Calculated properties

According to WC, Pb2FeNbO6 (P4/mmm) has a net moment of 0.42 μB/atom.